Simulation summary

Compound & Space group & System & Functional & Remark & Result \\
\hline
CuPt-ordered InGaAs2 & R3m & (11-20) surface, 4.2 Å film & DFT (PBE) & - & ionization potential (IP) 5.19 eV \\
VLi$_{2}$O$_{3}$ & Cc, No. 9 & (010) surface plane, t$_{film}$ = 4.2 Å & DFT (r2SCAN) & - & electron affinity 2.64 eV \\
Mg$_{2}$ClBr$_{3}$ & P2/m, No. 10 & - & PBE+D3(BJ) & doubtful & directionally averaged hole effective mass (harmonic mean) 1.596 m₀ \\
rock-salt InN & Fm-3m, No. 225 & (001) surface plane, t$_{film}$ = 18.6 Å & DFT (LDA) & - & D(E) averaged from about 0.2 eV below to about 0.2 eV above E$_{F}$ 0.180 states/eV per atom \\